DFT results

According to r²SCAN+rVV10, Cs<sub>3</sub>AuI<sub>2</sub> (I4/mmm, No. 139) has a theoretical lowest direct bandgap of 3.089 eV.
According to PET-MAD-S 1.6 (machine-learned potential), Mg2Zn4Se5Te (P3) has a modulus of rigidity (Hill average) of 22.60 GPa, an aggregate Young's modulus Y (VRH) of 59.36 GPa, an elastic constant C<sub>11</sub> of 85.70 GPa, an elastic constant C<sub>12</sub> of 39.92 GPa, an elastic constant C<sub>13</sub> of 32.33 GPa and an elastic constant C<sub>33</sub> of 95.91 GPa.
In experiments on Zr0.5Ti0.5O2 (Pbcn), the refractive index is 2.2 (film, at 500 nm). At the G0W0+BSE level, ordered Zr<sub>0.5</sub>Ti<sub>0.5</sub>O<sub>2</sub> (C2, No. 5) (+3% biaxial strain in the (001) plane) shows a binding energy of the first direct exciton of 0.882 eV, a lowest dipole-allowed exciton energy of 4.168 eV and a 589 nm refractive index with excitonic contributions included of 2.247.
According to GGA-PBEsol, Ti<sub>3</sub>WNi<sub>2</sub> (P4/mmm, No. 123) has a density of states within about 0.2 eV of the Fermi energy of 1.167 states/eV per atom, a modulus of rigidity (Hill average) of 55.96 GPa, an aggregate Young's modulus Y (VRH) of 152.0 GPa, an elastic constant C<sub>11</sub> of 250.2 GPa, an elastic constant C<sub>12</sub> of 164.2 GPa and an elastic constant C<sub>13</sub> of 134.7 GPa.
According to GGA-PBEsol, Ca<sub>2</sub>SbF (Pmmn, No. 59) has a theoretical lowest direct bandgap of 0.842 eV.
At the r²SCAN level, Mo<sub>2</sub>WRh<sub>5</sub> (Amm2, No. 38) shows an enthalpy of formation of -0.22 eV atom⁻¹.
At the GGA-PBEsol level, ScZnAlO<sub>4</sub> (R3m, No. 160) (remark: doubtful) shows a direction-averaged hole mass m<sub>h</sub> (harmonic mean) of 1.753 m0.
At the HSE level, Sr4SnTe5 (I4/mmm) (-1.5% uniaxial strain along [001]) shows a theoretical lowest direct bandgap of 1.226 eV.
At the HSE level, Cu<sub>2</sub>CdSiSeTe<sub>3</sub> (Cm, No. 8) (-2% uniaxial strain along [100]) shows a theoretical bandgap of 1.29 eV.
According to r²SCAN, NbRuCu (P63/mmc) has an atomic volume of 14.3 Å^3/atom.
At the r²SCAN level, MnIr<sub>2</sub>Ga (P4/mmm, No. 123) shows a cell parameter a of 4.253 Å, a length of lattice vector c of 3.052 Å, a ρ of 15.31 g cm⁻³ and an average nearest-neighbour interatomic distance of 2.617 Å.
At the r²SCAN level, Y<sub>3</sub>AlN (Pm-3m, No. 221) (+0.8% biaxial strain in the (111) plane) shows a c-axis resistivity scaling figure of merit (ρ<sub>0λ</sub>) of 22.54 10⁻¹⁶ Ω m², a strain energy of 1.808 meV atom⁻¹ and a mean in-plane normal stress in the tension-positive convention of 1.635 GPa.
According to HSE, LuZr<sub>3</sub>In<sub>2</sub> (P-3m1, No. 164) (on the lattice of HfZr3In2) has a theoretical bandgap of 0.00 eV.
At the LDA level, Ti<sub>2</sub>PdNi<sub>3</sub>Al<sub>2</sub> (P-4m2, No. 115) shows an enthalpy of formation of -0.67 eV atom⁻¹.
According to r²SCAN+rVV10, Rh<sub>2</sub>Ru (Immm, No. 71) (remark: doubtful: it includes the strain energy of another functional's geometry) has an enthalpy of formation of 0.01 eV atom⁻¹.
At the PET-OMat-S (machine-learned potential) level, ZrV<sub>2</sub>C (Cmcm, No. 63) (remark: without LO-TO splitting) shows a highest phonon wavenumber at q = 0 (without LO–TO splitting) of 502 cm⁻¹.
At the r²SCAN level, Cs<sub>2</sub>AgAs (Cmcm, No. 63) (+4.5% biaxial strain in the (001) plane) (remark: without LO-TO splitting) shows a highest phonon wavenumber at q = 0 (without LO–TO splitting) of 208 cm⁻¹.
According to r²SCAN, PbGe<sub>2</sub>F<sub>6</sub> (C2/m, No. 12) has a conduction-band effective mass of 0.79 m0.
At the r²SCAN level, GaAlPSb (Pmm2, No. 25) (+3% biaxial strain in the (010) plane) shows a cell parameter a of 4.045 Å, a lattice parameter b of 4.228 Å, a length of lattice vector c of 5.995 Å, a ρ of 4.040 g cm⁻³, an average nearest-neighbour interatomic distance of 2.497 Å and a d<sub>min</sub>(Al–first shell) of 2.433 Å.
At the PET-OMat-S (machine-learned potential) level, HfWCu<sub>4</sub> (F-43m, No. 216) shows a modulus of rigidity (Hill average) of 66.01 GPa, an aggregate Young's modulus Y (VRH) of 174.2 GPa, an elastic constant C<sub>11</sub> of 248.1 GPa, an elastic constant C<sub>12</sub> of 116.8 GPa, an elastic constant C<sub>44</sub> of 66.26 GPa and a ν (Hill average) of 0.319.
In experiments on Na2ZrCl6 (P-3m1), the formation enthalpy is -1835 kJ/mol (298 K). At the PET-OMAD-S+D3(BJ) (machine-learned potential) level, Na2ZrCl6 (R-3) shows an enthalpy of formation of -1.94 eV atom⁻¹.
According to DD-RSH-CAM, Al6Si5 (R-3c) (-2.4% biaxial strain in the (0001) plane, other dimensions held) has a theoretical lowest direct bandgap of 1.105 eV.
At the GAM level, ordered W<sub>0.75</sub>Mo<sub>0.25</sub> (Pmm2, No. 25) (remark: doubtful) shows a density of states within about 0.2 eV of the Fermi energy of 0.339 states/eV per atom.
At the GGA-PBEsol level, ordered GdP<sub>0.75</sub>Sb<sub>0.25</sub> (Cmmm, No. 65) shows a magnetic moment of 3.49 μB/atom.
According to vdW-DF2, lutetium monosilicide (LuSi) (Cmcm, No. 63) has a lowest q = 0 optical phonon frequency ν<sub>opt</sub> (minus sign if imaginary) of 93.35 cm⁻¹.
According to r²SCAN+SOC, NaAuHPS<sub>4</sub> (P1, No. 1) has an atomic volume of 23.4 Å^3/atom.
At the MS-PBEl level, SrMn<sub>2</sub>Bi<sub>2</sub> (I4/mmm, No. 139) (at 0.5 GPa) shows a maximum atom-resolved spin moment of 4.112 μ_B.
According to r²SCAN, MgHf2C (R-3m) has a ρ of 9.062 g cm⁻³, an average nearest-neighbour interatomic distance of 2.506 Å, a cell parameter a of 3.274 Å, a length of lattice vector c of 23.29 Å and a shortest distance between magnesium and a neighbouring atom of 3.252 Å.
At the r²SCAN level, YAl<sub>2</sub>CNO (R-3m, No. 166) shows a lowest q = 0 optical phonon frequency ν<sub>opt</sub> (minus sign if imaginary) of 94.52 cm⁻¹.
According to HSE, Y<sub>2</sub>ZnPt<sub>3</sub> (R-3m, No. 166) has a lowest q = 0 optical phonon frequency ν<sub>opt</sub> (minus sign if imaginary) of 48.01 cm⁻¹.
According to LDA, Cs3SbTe3 (R3m) has an enthalpy of formation of -0.79 eV atom⁻¹.
At the optB88-vdW level, ordered BBr<sub>0.5</sub>I<sub>2.5</sub> (Pm, No. 6) (at 6 GPa) (remark: without LO-TO splitting) shows a highest phonon wavenumber at q = 0 (without LO–TO splitting) of 739 cm⁻¹.